Relaxed structures from a DFT study of a single Co adatom on Ta(110) with Mn in a quarter of its top layer

They can include metastable forms and reference structures, such as a clean host or a free molecule. Learned potentials proposed many of the starting structures, and made any amorphous part.

A clean slab (Mn4Ta60, net moment 8 μB), relaxed in r2SCAN+rVV10 with the first 32 atoms held:
64
Lattice="11.4114 0 0 -3.8038 10.7588 0 0 0 22.5" pbc="T T F"
Ta 0 0 2
Ta 2.853 0 2
Ta 5.706 0 2
Ta 8.559 0 2
Ta -0.951 2.69 2
Ta 1.902 2.69 2
Ta 4.755 2.69 2
Ta 7.608 2.69 2
Ta -1.902 5.38 2
Ta 0.951 5.379 2
Ta 3.804 5.38 2
Ta 6.657 5.379 2
Ta -2.853 8.069 2
Ta 0 8.069 2
Ta 2.853 8.069 2
Ta 5.706 8.069 2
Ta 0.951 1.345 4.329
Ta 3.804 1.345 4.329
Ta 6.657 1.345 4.329
Ta 9.51 1.345 4.329
Ta 0 4.035 4.329
Ta 2.853 4.035 4.329
Ta 5.706 4.035 4.329
Ta 8.559 4.035 4.329
Ta -0.951 6.724 4.329
Ta 1.902 6.724 4.329
Ta 4.755 6.724 4.329
Ta 7.608 6.724 4.329
Ta -1.902 9.414 4.329
Ta 0.951 9.414 4.329
Ta 3.804 9.414 4.329
Ta 6.657 9.414 4.329
Ta 1.914 2.707 6.638
Ta 7.62 2.707 6.638
Ta 3.791 5.362 6.638
Ta 9.497 5.362 6.638
Ta 0.012 8.087 6.638
Ta 5.718 8.087 6.638
Ta 1.889 10.741 6.638
Ta 7.595 10.741 6.638
Ta 4.752 2.692 6.651
Ta 10.458 2.692 6.651
Ta 0.954 5.377 6.651
Ta 6.66 5.377 6.651
Ta 2.85 8.071 6.651
Ta 8.556 8.071 6.651
Ta -0.948 10.757 6.651
Ta 4.758 10.757 6.651
Mn 0.951 1.345 8.768
Ta 3.804 1.345 8.85
Mn 6.657 1.345 8.768
Ta 9.51 1.345 8.85
Ta 0 4.035 8.85
Ta 2.853 4.035 8.841
Ta 5.706 4.035 8.85
Ta 8.559 4.035 8.841
Mn -0.951 6.724 8.768
Ta 1.902 6.724 8.85
Mn 4.755 6.724 8.768
Ta 7.608 6.724 8.85
Ta -1.902 9.414 8.85
Ta 0.951 9.414 8.841
Ta 3.804 9.414 8.85
Ta 6.657 9.414 8.841

A clean slab (Mn4Ta60, net moment 1.6 μB), relaxed in PBEsol with the first 32 atoms held:
64
Lattice="11.3674 0 0 -3.7891 10.7173 0 0 0 22.4132" pbc="T T F"
Ta 0 0 1.992
Ta 2.842 0 1.992
Ta 5.684 0 1.992
Ta 8.526 0 1.992
Ta -0.947 2.679 1.992
Ta 1.895 2.679 1.992
Ta 4.736 2.679 1.992
Ta 7.578 2.679 1.992
Ta -1.895 5.359 1.992
Ta 0.947 5.359 1.992
Ta 3.789 5.359 1.992
Ta 6.631 5.359 1.992
Ta -2.842 8.038 1.992
Ta 0 8.038 1.992
Ta 2.842 8.038 1.992
Ta 5.684 8.038 1.992
Ta 0.947 1.34 4.313
Ta 3.789 1.34 4.313
Ta 6.631 1.34 4.313
Ta 9.473 1.34 4.313
Ta 0 4.019 4.313
Ta 2.842 4.019 4.313
Ta 5.684 4.019 4.313
Ta 8.525 4.019 4.313
Ta -0.947 6.698 4.313
Ta 1.895 6.698 4.313
Ta 4.736 6.698 4.313
Ta 7.578 6.698 4.313
Ta -1.895 9.378 4.313
Ta 0.947 9.378 4.313
Ta 3.789 9.378 4.313
Ta 6.631 9.378 4.313
Ta 4.708 2.7 6.61
Ta 10.392 2.7 6.61
Ta 0.976 5.338 6.61
Ta 6.66 5.338 6.61
Ta 2.813 8.058 6.61
Ta 8.497 8.058 6.61
Ta -0.919 10.697 6.61
Ta 4.765 10.697 6.61
Ta 0.027 0.038 6.659
Ta 5.711 0.038 6.659
Ta 1.868 2.641 6.659
Ta 7.551 2.641 6.659
Ta -1.868 5.397 6.659
Ta 3.816 5.397 6.659
Ta -0.027 8 6.659
Ta 5.657 8 6.659
Mn 0.947 1.34 8.523
Mn 6.631 1.34 8.523
Mn -0.947 6.698 8.523
Mn 4.736 6.698 8.523
Ta 3.789 1.34 8.798
Ta 9.473 1.34 8.798
Ta 0 4.019 8.798
Ta 2.842 4.019 8.807
Ta 5.684 4.019 8.798
Ta 8.525 4.019 8.807
Ta 1.895 6.698 8.798
Ta 7.578 6.698 8.798
Ta -1.895 9.378 8.798
Ta 0.947 9.378 8.807
Ta 3.789 9.378 8.798
Ta 6.631 9.378 8.807

A clean slab (Mn4Ta60), relaxed in PBEsol with the first 32 atoms held:
64
Lattice="11.3674 0 0 -3.7891 10.7173 0 0 0 22.4132" pbc="T T F"
Ta 0 0 1.992
Ta 2.841 0 1.992
Ta 5.683 0 1.992
Ta 8.525 0 1.992
Ta -0.948 2.68 1.992
Ta 1.894 2.68 1.992
Ta 4.736 2.68 1.992
Ta 7.578 2.68 1.992
Ta -1.895 5.359 1.992
Ta 0.947 5.359 1.992
Ta 3.789 5.359 1.992
Ta 6.631 5.359 1.992
Ta -2.842 8.038 1.992
Ta 0 8.038 1.992
Ta 2.841 8.038 1.992
Ta 5.683 8.038 1.992
Ta 0.947 1.34 4.313
Ta 3.789 1.34 4.313
Ta 6.631 1.34 4.313
Ta 9.472 1.34 4.313
Ta 0 4.019 4.313
Ta 2.841 4.019 4.313
Ta 5.683 4.019 4.313
Ta 8.525 4.019 4.313
Ta -0.948 6.699 4.313
Ta 1.894 6.699 4.313
Ta 4.736 6.699 4.313
Ta 7.578 6.699 4.313
Ta -1.895 9.378 4.313
Ta 0.947 9.378 4.313
Ta 3.789 9.378 4.313
Ta 6.631 9.378 4.313
Ta 0.024 0.035 6.647
Ta 1.869 2.645 6.647
Ta 4.715 2.694 6.634
Ta 10.393 2.699 6.594
Ta 0.968 5.344 6.634
Ta 6.657 5.34 6.594
Ta 3.814 5.394 6.647
Ta 5.658 8.003 6.647
Ta 2.815 8.057 6.594
Ta 8.504 8.053 6.634
Ta -0.921 10.699 6.594
Ta 4.757 10.703 6.634
Ta 5.698 0.022 6.65
Ta 7.563 2.659 6.65
Ta -1.88 5.38 6.65
Ta -0.015 8.017 6.65
Mn 0.947 1.34 8.533
Mn 4.736 6.699 8.533
Mn 6.631 1.34 8.582
Mn -0.948 6.699 8.582
Ta 3.704 1.329 8.805
Ta 9.558 1.351 8.805
Ta 0.017 3.935 8.805
Ta 2.842 4.019 8.809
Ta 8.525 4.019 8.801
Ta 5.666 4.104 8.805
Ta 1.98 6.71 8.805
Ta 7.492 6.687 8.805
Ta 3.806 9.294 8.805
Ta 0.947 9.378 8.801
Ta 6.63 9.378 8.809
Ta -1.913 9.462 8.805

A clean slab (Mn4Ta60, net moment 6.5 μB), relaxed in RPBE with the first 32 atoms held:
64
Lattice="11.5673 0 0 -3.8558 10.9058 0 0 0 22.8073" pbc="T T F"
Ta 0 0 2.027
Ta 2.892 0 2.027
Ta 5.784 0 2.027
Ta 8.675 0 2.027
Ta -0.964 2.727 2.027
Ta 1.928 2.727 2.027
Ta 4.82 2.727 2.027
Ta 7.712 2.727 2.027
Ta -1.928 5.453 2.027
Ta 0.964 5.453 2.027
Ta 3.856 5.453 2.027
Ta 6.748 5.453 2.027
Ta -2.892 8.179 2.027
Ta 0 8.179 2.027
Ta 2.892 8.179 2.027
Ta 5.784 8.179 2.027
Ta 0.964 1.363 4.388
Ta 3.856 1.363 4.388
Ta 6.748 1.363 4.388
Ta 9.639 1.363 4.388
Ta 0 4.09 4.388
Ta 2.892 4.09 4.388
Ta 5.784 4.09 4.388
Ta 8.675 4.09 4.388
Ta -0.964 6.816 4.388
Ta 1.928 6.816 4.388
Ta 4.82 6.816 4.388
Ta 7.712 6.816 4.388
Ta -1.928 9.543 4.388
Ta 0.964 9.543 4.388
Ta 3.856 9.543 4.388
Ta 6.748 9.543 4.388
Ta 0.007 0.01 6.748
Ta 5.79 0.01 6.748
Ta 1.921 2.717 6.748
Ta 4.803 2.738 6.734
Ta 7.705 2.717 6.748
Ta 10.587 2.738 6.734
Ta 0.981 5.441 6.734
Ta 6.764 5.441 6.734
Ta -1.921 5.463 6.748
Ta 3.863 5.463 6.748
Ta -0.007 8.17 6.748
Ta 2.875 8.191 6.734
Ta 5.777 8.17 6.748
Ta 8.659 8.191 6.734
Ta -0.947 10.894 6.734
Ta 4.836 10.894 6.734
Mn 0.964 1.363 8.779
Mn 6.748 1.363 8.779
Mn -0.964 6.816 8.779
Mn 4.82 6.816 8.779
Ta 3.856 1.363 8.954
Ta 9.639 1.363 8.954
Ta 0 4.09 8.954
Ta 2.892 4.09 8.953
Ta 5.784 4.09 8.954
Ta 8.675 4.09 8.953
Ta 1.928 6.816 8.954
Ta 7.712 6.816 8.954
Ta -1.928 9.543 8.954
Ta 0.964 9.543 8.953
Ta 3.856 9.543 8.954
Ta 6.748 9.543 8.953

A clean slab (Mn4Ta60, net moment 4.2 μB), relaxed in RPBE with the first 32 atoms held:
64
Lattice="11.5673 0 0 -3.8558 10.9058 0 0 0 22.8073" pbc="T T F"
Ta 0 0 2.027
Ta 2.892 0 2.027
Ta 5.784 0 2.027
Ta 8.675 0 2.027
Ta -0.964 2.727 2.027
Ta 1.928 2.727 2.027
Ta 4.82 2.727 2.027
Ta 7.711 2.727 2.027
Ta -1.928 5.453 2.027
Ta 0.964 5.453 2.027
Ta 3.856 5.453 2.027
Ta 6.747 5.453 2.027
Ta -2.892 8.18 2.027
Ta 0 8.18 2.027
Ta 2.892 8.18 2.027
Ta 5.783 8.18 2.027
Ta 0.964 1.363 4.388
Ta 3.856 1.363 4.388
Ta 6.747 1.363 4.388
Ta 9.639 1.363 4.388
Ta 0 4.09 4.388
Ta 2.892 4.09 4.388
Ta 5.783 4.09 4.388
Ta 8.675 4.09 4.388
Ta -0.964 6.816 4.388
Ta 1.928 6.816 4.388
Ta 4.819 6.816 4.388
Ta 7.711 6.816 4.388
Ta -1.928 9.543 4.388
Ta 0.964 9.543 4.388
Ta 3.856 9.543 4.388
Ta 6.747 9.543 4.388
Ta 4.794 2.745 6.701
Ta 0.989 5.435 6.701
Ta 8.65 8.197 6.701
Ta 4.845 10.888 6.701
Ta 0.002 0.003 6.752
Ta 5.805 0.03 6.754
Ta 1.926 2.723 6.752
Ta 7.69 2.696 6.754
Ta 10.587 2.739 6.772
Ta 6.764 5.442 6.772
Ta -1.906 5.484 6.754
Ta 3.858 5.456 6.752
Ta -0.022 8.149 6.754
Ta 2.875 8.191 6.772
Ta 5.781 8.177 6.752
Ta -0.948 10.894 6.772
Mn 6.747 1.363 8.697
Mn -0.964 6.816 8.697
Mn 0.964 1.363 8.85
Ta 2.891 4.09 8.949
Mn 4.819 6.816 8.85
Ta 6.748 9.542 8.949
Ta 9.485 1.343 8.963
Ta 4.01 1.384 8.963
Ta 5.815 3.937 8.963
Ta 8.674 4.088 8.964
Ta -0.035 4.247 8.964
Ta 1.768 6.797 8.964
Ta 7.871 6.835 8.964
Ta -1.893 9.386 8.964
Ta 0.965 9.545 8.964
Ta 3.824 9.695 8.963
